Computed values

crystal, symmetry, functional, result
monoclinic Pt8RuFe2, C2/m, r²SCAN, m(Fe) 3.47 μ_B; m(Ru) 1.82 μ_B
monoclinic V2NaCl6, C2/m, r2SCAN+U, m(V) 2.15 μ_B